gas-phase reaction TaCl3(NMe2)2 → TaCl3(NMe2) + NMe2
functional: PBE0-D3(BJ)
length of the Ta-N bond to the dissociating ligand before dissociation: 1.929 Å
sum of Wiberg-Mayer bond orders to the leaving ligand: 1.18
relaxed force constant of the bond that breaks: 391 N/m
sum of Bader atomic charges over the leaving ligand in the reactant: -0.37 e
electronic dissociation energy with fragments kept at their geometries in the reactant: 401 kJ mol⁻¹